{"formula": "Hf3Fe2Rh", "sg": "P4/mmm, tetragonal", "xc": "r²SCAN", "magnitude of ms(Fe) with SOC [μ_B]": 1.38, "total spin moment (SOC included) [μB per formula unit]": 1.18}
{"formula": "PtF6", "sg": "Pnma", "xc": "r2SCAN+rVV10", "magnitude of ms(Pt) with SOC [μ_B]": 0.51, "magnitude of ms(F) with SOC [μ_B]": 0.14, "total spin moment (SOC included) [μB per formula unit]": 1.55}
{"formula": "TaCoGa", "sg": "P-6m2, hexagonal", "xc": "r²SCAN", "magnitude of ms(Co) with SOC [μ_B]": 0.86}
{"formula": "YbFe2Si2", "sg": "I4/mmm, tetragonal", "xc": "r²SCAN", "magnitude of ms(Yb) with SOC [μ_B]": 0.25, "magnitude of ms(Fe) with SOC [μ_B]": 2.47, "total spin moment (SOC included) [μB per formula unit]": 4.44}